Calculated properties

GW (G0W0 from PBEsol) gives tetragonal NbNaO2S (P4/mmm) (under 20 GPa) a calculated energy gap of 1.6 eV.

HSE06 gives pyrochlore lutetium titanate a calculated energy gap of 4.2 eV.

HSE06 gives orthorhombic Si2CO6 (C222) a calculated energy gap of 7.8 eV.

HSEsol predicts that monoclinic Al2PCl2Br (P2/m) (applied [001]–[010] shear of +4.5%) (remark: doubtful: the cell may not be fully relaxed) has a calculated energy gap of 2.7 eV.

PBE predicts that monoclinic Cr2FeKO8 (C2/m) (remark: doubtful) has a calculated energy gap of 0.5 eV.

RPBE gives Ba2YTi3O8 (P4/mmm) (+4.5% shear strain between [001] and [100]) a calculated energy gap of 0.0 eV.

HSE06@PBE gives a freestanding sheet of boron nitride (BN) a calculated energy gap of 5.6 eV.

HSE06 gives scandium aluminate perovskite a calculated energy gap of 6.7 eV.

r2SCAN gives monoclinic Ni4GeSi3 (Pm) (+2% equibiaxial strain in (001)) a calculated energy gap of 0.0 eV.

PBE0@PBE gives a sheet of WS2 a calculated energy gap of 3.1 eV.

PBE predicts that Ba2TiSnO6 (P4/mmm) (-1% biaxial strain in the (110) plane) has a calculated energy gap of 1.8 eV.

SCAN gives MoSiC2 (P3m1) (-1.5% uniaxial strain along [0001]) a calculated energy gap of 0.0 eV.

PW91 gives tetragonal Ni12FeMn3 (P4/mmm) a calculated energy gap of 0.0 eV.

HSE06 predicts that tetragonal HgMgS2 (P-4m2) (lattice parameters set to CdHgS2 values) has a calculated energy gap of 2.0 eV.

PBE predicts that cubic ZrSnO3 (Pm-3m) (optimized from Pm-3m input geometry) has a calculated energy gap of 1.8 eV.

r2SCAN gives ScGaO3 (P63/mmc) (-2% uniaxial strain along [0001]) a calculated energy gap of 3.6 eV.

r2SCAN gives hexagonal SrBa3H6N2Se12 (P-6) a calculated energy gap of 0.3 eV.

When unstrained SiC (2H, P63mc) is measured, the band gap is 3.2 eV. GLLB-SC predicts that 2H-silicon carbide (P63mc) (uniaxially strained by -2.25% along [11-20]) has a calculated energy gap of 3.5 eV.

As measured, unstrained Nb3Pt (A15, Pm-3n) has a band gap of 0 eV (a metal, no gap). PBE gives A15 Nb3Pt (Pm-3n) (-2% uniaxial strain along [110]) a calculated energy gap of 0.0 eV.

WC gives monoclinic Ge2STe (Cm) (-3% equibiaxial strain in (100)) (remark: doubtful: the gap is so narrow that the bands may be crossed or inverted) a calculated energy gap of 0.1 eV.

HSE06@PBE predicts that vaterite calcium carbonate (Ama2 model) (under 2.5 GPa) has a calculated energy gap of 6.7 eV.

PBE0@PBE gives cubic Ag6MgCl8 (Fm-3m) (+1.6% (110) biaxial strain, out-of-plane dimension fixed) a calculated energy gap of 3.4 eV.

PBE+SOC predicts that tetragonal SnTaC2 (P-4m2) has a calculated energy gap of 0.0 eV.

PBEsol predicts that tetragonal GaScN2 (P4/mmm) (+3% equibiaxial strain in (001)) has a calculated energy gap of 0.0 eV.